Computed values

- LaRhAl4Si2 (space group P4/mmm): r²SCAN density of states within about 0.2 eV of the Fermi level 0.288 states/eV per atom
- Ti3MoRu4 (space group Pmmm): r²SCAN density of states within about 0.2 eV of the Fermi level 0.746 states/eV per atom
- In4NAs2Sb (space group P3m1): r²SCAN+SOC density of states within about 0.2 eV of the Fermi level 0.097 states/eV per atom
- In5N2PAs2 (space group R3m), +2.4% biaxial strain parallel to (0001), zero out-of-plane strain: HSE density of states within about 0.2 eV of the Fermi level 0.063 states/eV per atom, energy relative to the unstrained cell 12.73 meV/atom, mean in-plane stress, positive in tension 3.640 GPa